Calculated properties

TiPd₆Ag [P4/mmm, no. 123] by r2SCAN => ⟨V_Bader⟩(Ti) 9.5 Å^3, ⟨V_Bader⟩(Pd) 16.1 Å^3, ⟨V_Bader⟩(Ag) 15.0 Å^3
CaMg3Au [P21/m] by r2SCAN => ⟨V_Bader⟩(Ca) 15.5 Å^3, ⟨V_Bader⟩(Mg) 18.6 Å^3, ⟨V_Bader⟩(Au) 48.2 Å^3
K₇O₂I₂Br [I4/mmm, no. 139] by r2SCAN+rVV10 => ⟨V_Bader⟩(K) 22.2 Å^3, ⟨V_Bader⟩(O) 20.8 Å^3, ⟨V_Bader⟩(I) 61.4 Å^3, ⟨V_Bader⟩(Br) 48.4 Å^3
Rb3PuF6 [C2] by r2SCAN+U => ⟨V_Bader⟩(Rb) 27.7 Å^3, ⟨V_Bader⟩(Pu) 19.6 Å^3, ⟨V_Bader⟩(F) 19.0 Å^3
Ti₆PtZn₅ [Cmmm, no. 65] by r2SCAN => ⟨V_Bader⟩(Ti) 11.7 Å^3, ⟨V_Bader⟩(Pt) 24.5 Å^3, ⟨V_Bader⟩(Zn) 17.9 Å^3
C₈H₆N₂O₄ [C222₁, no. 20] by r2SCAN+rVV10 => ⟨V_Bader⟩(C) 9.0 Å^3, ⟨V_Bader⟩(H) 4.7 Å^3, ⟨V_Bader⟩(O) 16.1 Å^3, ⟨V_Bader⟩(N) 9.7 Å^3
C₆H₄Cl₂O₂S [P2₁/c, no. 14] by r2SCAN+rVV10 => ⟨V_Bader⟩(C) 8.4 Å^3, ⟨V_Bader⟩(H) 5.9 Å^3, ⟨V_Bader⟩(O) 13.5 Å^3, ⟨V_Bader⟩(S) 24.5 Å^3, ⟨V_Bader⟩(Cl) 30.7 Å^3
ZrFeSi [P4/nmm, no. 129] by r2SCAN => ⟨V_Bader⟩(Zr) 14.9 Å^3, ⟨V_Bader⟩(Fe) 12.5 Å^3, ⟨V_Bader⟩(Si) 19.5 Å^3
AuScTe₂ [P4̄2₁m, no. 113] by r2SCAN+rVV10 => ⟨V_Bader⟩(Au) 25.6 Å^3, ⟨V_Bader⟩(Sc) 11.9 Å^3, ⟨V_Bader⟩(Te) 32.5 Å^3
Au₂Zn [Cmcm, no. 63] by r2SCAN => ⟨V_Bader⟩(Au) 18.8 Å^3, ⟨V_Bader⟩(Zn) 11.5 Å^3
Ca₂AgGe₂ [P4/mbm, no. 127] by r2SCAN => ⟨V_Bader⟩(Ca) 14.5 Å^3, ⟨V_Bader⟩(Ag) 27.7 Å^3, ⟨V_Bader⟩(Ge) 29.1 Å^3
Mg2Zr [Cmcm] by r2SCAN => ⟨V_Bader⟩(Mg) 16.2 Å^3, ⟨V_Bader⟩(Zr) 35.3 Å^3
Nb₂CrRh [P4/mmm, no. 123] by r2SCAN => ⟨V_Bader⟩(Nb) 14.6 Å^3, ⟨V_Bader⟩(Cr) 13.1 Å^3, ⟨V_Bader⟩(Rh) 18.8 Å^3
Cs₂TlAsCl₆ [P2₁/c, no. 14] by r2SCAN+rVV10 => ⟨V_Bader⟩(Cs) 40.7 Å^3, ⟨V_Bader⟩(Tl) 27.8 Å^3, ⟨V_Bader⟩(As) 13.8 Å^3, ⟨V_Bader⟩(Cl) 33.0 Å^3
CoRuAl₂ [Fm3̄m, no. 225] by r2SCAN => ⟨V_Bader⟩(Co) 15.6 Å^3, ⟨V_Bader⟩(Ru) 23.9 Å^3, ⟨V_Bader⟩(Al) 5.0 Å^3
La₂MgSn [P4/mmm, no. 123] by r2SCAN => ⟨V_Bader⟩(La) 28.2 Å^3, ⟨V_Bader⟩(Mg) 22.2 Å^3, ⟨V_Bader⟩(Sn) 43.3 Å^3